## C4H4N2OS (P21/c)
HSE06 results
calculated bandgap: 3.2 eV

## C9H12Br2CuN4O3 (P-1)
HSE06 results
calculated bandgap: 2.7 eV

## KFeAs (P4/nmm)
HSE06 results
calculated bandgap: 1.4 eV

## Tl5Po2Cl (I4/mcm)
r2SCAN+rVV10 results
calculated bandgap: 0.1 eV

## Cu₃MgO₁₄V₄ (#1)
HSE06 results
calculated bandgap: 3.5 eV

## Ni4Rh3Cu (I4/mmm)
r²SCAN results
calculated bandgap: 0.0 eV

## CrHf₃S₆ (#148)
r²SCAN results
calculated bandgap: 0.0 eV

## CoCs₂O₆Te (#12)
HSE06 results
calculated bandgap: 2.9 eV